DFT results

m-hafnium dioxide, Ba_Hf–Ti_Hf, charge -3, spin 1/2, about C1 symmetry, nucleus: O with 3 Hf at 2.00 to 2.18 Å, 2.96 Å from the atom with the most spin by DD-PBE0 on HSE06 geometries => ¹⁷O isotropic hyperfine coupling constant -5.01 MHz, A_dip(¹⁷O) (A∥ = A_iso + 2A_dip) -1.22 MHz, e²qQ/h for ¹⁷O 3.07 MHz, spin density integrated over the atom's Voronoi cell 0.007 electrons
baddeleyite (zirconium oxide), Tc_Zr center, charge +1, spin 1, about C1 symmetry, nucleus: O with 1 Tc at 2.05 Å and 3 Zr at 2.18 to 2.31 Å, 2.05 Å from the atom with the most spin by PBEsol on HSE06 geometries => ¹⁷O isotropic hyperfine coupling constant -1.02 MHz, A_dip(¹⁷O) (A∥ = A_iso + 2A_dip) -3.31 MHz, e²qQ/h for ¹⁷O -3.77 MHz, spin density integrated over the atom's Voronoi cell 0.056 electrons
magnesia (space group Fm-3m, No. 225), Ga_Mg–Na_Mg, charge -1, spin 1/2, about C2v symmetry, nucleus: O with 4 Mg at 2.02 to 2.12 Å, 1 Ga at 2.09 Å and 1 Na at 2.23 Å, 2.09 Å from the atom with the most spin, mean of 2 alike by DD-PBE0 on HSE06 geometries (remark: this charge is never the stable one) => ¹⁷O isotropic hyperfine coupling constant -116 MHz, A_dip(¹⁷O) (A∥ = A_iso + 2A_dip) -11.3 MHz, e²qQ/h for ¹⁷O -2.24 MHz, spin density integrated over the atom's Voronoi cell 0.074 electrons
cubic yttrium(III) oxide, F_O–Ge_Y, charge -1, spin 1/2, on the Y site with 6 O at a mean 2.28 Å, about C1 symmetry, nucleus: O with 3 Y at 2.18 to 2.20 Å, 3.18 Å from the atom with the most spin by HSE06 => ¹⁷O isotropic hyperfine coupling constant -11.2 MHz, A_dip(¹⁷O) (A∥ = A_iso + 2A_dip) -2.67 MHz, e²qQ/h for ¹⁷O 0.76 MHz, η_Q 0.49, spin density integrated over the atom's Voronoi cell 0.026 electrons, s contribution to the site's PAW-sphere spin magnetisation 0.001 electrons